At the r²SCAN with spin–orbit coupling level, TaS3 (tantalum trisulfide) [P2_1/m] (remark: The undoped crystal's own electrons and holes change the coefficient by 10 μV/K or more up to 10¹⁹ per cm³ at 300 K, up to 10²⁰ at 600 K and up to 10²⁰ at 900 K, and the second set's often at heavier doping and lower temperature too. Those values, of which some even have their sign reversed, hang on the gap, and on giving electrons and holes the same relaxation time. r2SCAN usually makes a gap too narrow. HSE06 gives these bands a gap of 0.49 eV) shows a undoped Seebeck coefficient with scattering by density of states (300 K) of -247 μV/K, a undoped Seebeck coefficient with scattering by density of states (600 K) of -160 μV/K and a undoped Seebeck coefficient with scattering by density of states (900 K) of -136 μV/K.
According to r²SCAN with spin–orbit coupling, the niobium sulfide Nb3S5 [P1] (remark: The undoped crystal's own electrons and holes change the coefficient by 10 μV/K or more up to 10²⁰ per cm³ at 300 K, up to 10²⁰ at 600 K and up to 10²¹ at 900 K, and the second set's often at heavier doping and lower temperature too. Those values hang on the overlap, and on giving electrons and holes the same relaxation time. r2SCAN can close a real gap. HSE06 gives these bands no gap) has a undoped Seebeck coefficient with scattering by density of states (300 K) of 36 μV/K, a undoped Seebeck coefficient with scattering by density of states (600 K) of 49 μV/K and a undoped Seebeck coefficient with scattering by density of states (900 K) of 55 μV/K.
According to HSE06 with spin–orbit coupling, the aluminum tantalum sulfide AlTaS4 [P2/m] has a undoped Seebeck coefficient with scattering by density of states (300 K) of -400 μV/K, a undoped Seebeck coefficient with scattering by density of states (600 K) of -275 μV/K and a undoped Seebeck coefficient with scattering by density of states (900 K) of -248 μV/K.
At the r²SCAN with spin–orbit coupling level, In2SSe [P3m1] (remark: The undoped crystal's own electrons and holes change the coefficient by 10 μV/K or more up to 10¹⁸ per cm³ at 900 K, and the second set's often at heavier doping and lower temperature too. Those values hang on the gap, and on giving electrons and holes the same relaxation time. r2SCAN usually makes a gap too narrow. HSE06 gives these bands a gap of 1.04 eV) shows a undoped Seebeck coefficient with scattering by density of states (600 K) of -653 μV/K and a undoped Seebeck coefficient with scattering by density of states (900 K) of -437 μV/K.
According to r²SCAN with spin–orbit coupling, B1 lanthanum phosphide (remark: The undoped crystal's own electrons and holes change the coefficient by 10 μV/K or more up to 10¹⁹ per cm³ at 300 K, up to 10²⁰ at 600 K and up to 10²⁰ at 900 K, and the second set's often at heavier doping and lower temperature too. Those values, of which some even have their sign reversed, hang on the gap, and on giving electrons and holes the same relaxation time. r2SCAN usually makes a gap too narrow. HSE06 gives these bands a gap of 0.07 eV) has a undoped Seebeck coefficient with scattering by density of states (300 K) of -140 μV/K, a undoped Seebeck coefficient with scattering by density of states (600 K) of -110 μV/K and a undoped Seebeck coefficient with scattering by density of states (900 K) of -98 μV/K.
At the r²SCAN with spin–orbit coupling level, PRuSb [Pmn2_1] (remark: The undoped crystal's own electrons and holes change the coefficient by 10 μV/K or more up to 10¹⁸ per cm³ at 300 K, up to 10²⁰ at 600 K and up to 10²⁰ at 900 K, and the second set's often at heavier doping and lower temperature too. Those values hang on the gap, and on giving electrons and holes the same relaxation time. r2SCAN usually makes a gap too narrow. HSE06 gives these bands a gap of 0.61 eV) shows a undoped Seebeck coefficient with scattering by density of states (300 K) of -90 μV/K, a undoped Seebeck coefficient with scattering by density of states (600 K) of -30 μV/K and a undoped Seebeck coefficient with scattering by density of states (900 K) of -30 μV/K.
According to r²SCAN with spin–orbit coupling, ErPdSb [F-43m] (remark: The undoped crystal's own electrons and holes change the coefficient by 10 μV/K or more up to 10¹⁸ per cm³ at 300 K, up to 10¹⁹ at 600 K and up to 10²⁰ at 900 K, and the second set's often at heavier doping and lower temperature too. Those values hang on the gap, and on giving electrons and holes the same relaxation time. In the DFT code and without spin-orbit coupling, HSE06 gives these bands a gap of 0.43 eV) has a undoped Seebeck coefficient with scattering by density of states (300 K) of 355 μV/K, a undoped Seebeck coefficient with scattering by density of states (600 K) of 195 μV/K and a undoped Seebeck coefficient with scattering by density of states (900 K) of 144 μV/K.
At the r²SCAN with spin–orbit coupling level, SrAg2Te2 [P-3m1] shows a undoped Seebeck coefficient with scattering by density of states (600 K) of -973 μV/K and a undoped Seebeck coefficient with scattering by density of states (900 K) of -671 μV/K.